Calculated properties

1. gas-phase reaction TaHCl4 → TaCl3 + HCl: r²SCAN-D4//PBE0-D3(BJ) (remark: not checked against measurements; the saddle lies below the separated products; the program warned about an electronic state) one-step enthalpy of the transition state relative to the reactants at 298 K 242.8 kJ/mol
2. gas-phase reaction Hf(CH3)2Cp2 → Hf(CH2)Cp2 + CH4: RPBE//PBE0-D3(BJ) (remark: the same calculation in ωB97M-V missed its lab check on main-group barriers) Eyring activation enthalpy at 298 K (single step) 157.5 kJ/mol
3. MoO2F2 + HCl → MoO2ClF + HF (gas-phase protonolysis): PBE0-D3(BJ)//ωB97X-D3(BJ) (remark: the same calculation in ωB97M-V missed its lab check on activation energies) ΔH‡ (298 K, singlet path, vs. separated reactants) 31.3 kJ/mol
4. the gas-phase reaction Al(dmap)3 + H2O → Al(OH)(dmap)2 + Hdmap, dmap: 1-dimethylamino-2-propoxo: PBE0-D3(BJ) (remark: not checked against measurements; the barrier from the reactants' complex may be much higher) enthalpy of activation, ΔH‡, at T = 298 K for a single step, with separated reactants as the zero of enthalpy 20.3 kJ/mol, ΔS^‡ of the elementary step at 298 K and 1 bar, vs. separated reactants -175 J/(mol K)
5. the gas-phase protolysis Si(CH3)3(N(CH3)2) + HCOOH → Si(CH3)3(OCHO) + HN(CH3)2: PBE0-D3(BJ)//ωB97X-D3(BJ) (remark: the same calculation in ωB97M-V missed its lab check on activation energies) ΔH‡ (298 K, singlet path, vs. separated reactants) 7.7 kJ/mol
6. gas-phase reaction TaCl5 + NH3 → TaCl4(NH2) + HCl: ωB97M(2)//PBE0-D3(BJ) (remark: not checked against measurements; the barrier from the reactants' complex may be much higher) enthalpy of activation, ΔH‡, at T = 298 K for a single step, with separated reactants as the zero of enthalpy 23.3 kJ/mol
7. the gas-phase silylation NbCl5 + SiHCl3 → Nb(SiCl3)Cl4 + HCl: PW6B95-D3(BJ)//ωB97X-D3(BJ) (remark: not checked against measurements) ΔH‡ (298 K, singlet path, vs. separated reactants) 115.7 kJ/mol
8. gas-phase reaction BHBr2 → BBr + HBr: ωB97M(2)//ωB97M-V (remark: the same calculation in ωB97M-V missed its lab check on main-group barriers; the saddle lies below the separated products) Eyring activation enthalpy at 298 K (single step) 344.5 kJ/mol
9. gas-phase reaction SeH(OMe) → SeH2 + HCHO: ωB97M-V (remark: not checked against measurements) one-step enthalpy of the transition state relative to the reactants at 298 K 267.8 kJ/mol, Gibbs activation energy of the one-step reaction at 298 K and 1 bar 272 kJ/mol, Gibbs activation energy of the one-step reaction at 500 K and 1 bar 275 kJ/mol, Gibbs activation energy of the one-step reaction at 700 K and 1 bar 278 kJ/mol, single-step entropy of activation, ΔS‡, at 298 K and 1 bar -14 J/(mol K)
10. gas-phase reaction BeEt2 → BeHEt + C2H4: r²SCAN-D4//PBE0-D3(BJ) (remark: not checked against measurements; the saddle lies below the separated products) one-step enthalpy of the transition state relative to the reactants at 298 K 113.4 kJ/mol
11. gas-phase reaction AlH2(NHMe) → AlH3 + HN=CH2: ωB97M(2)//PBE0-D3(BJ) (remark: not checked against measurements; the saddle lies below the separated products) one-step enthalpy of the transition state relative to the reactants at 298 K 166.2 kJ/mol
12. gas-phase ligand exchange between SiH3N(CH3)2 and Al(C2H5)3 to give SiH2(CH2CH3)(N(CH3)2) and AlH(C2H5)2: PW6B95-D3(BJ)//ωB97X-D3(BJ) (remark: not checked against measurements) ΔH‡ (298 K, singlet path, vs. separated reactants) 29.6 kJ/mol
13. the gas-phase protolysis AlH(CH3)2 + CH3OH → Al(CH3O)(CH3)2 + H2: ωB97M-V//ωB97X-D3(BJ) (remark: this method missed its lab check on activation energies) ΔH‡ (298 K, singlet path, vs. separated reactants) -34.4 kJ/mol
14. O-atom transfer RhCl(PF3)(g) + N2O(g) → RhOCl(PF3)(g) + N2(g): PBE0-D3(BJ)//ωB97X-D3(BJ) (remark: the same calculation in ωB97M-V missed its lab check on activation energies) activation enthalpy at 298 K relative to the separated reactants on the triplet surface 68.5 kJ/mol
15. Pt(CH2CHCH2)2 + CH3OH → Pt(CH2CHCH2)(CH3O) + CH3CHCH2 (gas-phase protonolysis): r²SCAN-D4//ωB97X-D3(BJ) (remark: the same calculation in ωB97M-V missed its lab check on activation energies; the saddle lies below the separated products) ΔH‡ (298 K, singlet path, vs. separated reactants) 37.7 kJ/mol
16. gas-phase reaction SiI3N(CH3)2 → CH3NCH2 + SiHI3: ωB97M-V//PBE0-D3(BJ) (remark: this method missed its lab check on main-group barriers) Eyring activation enthalpy at 298 K (single step) 298.3 kJ/mol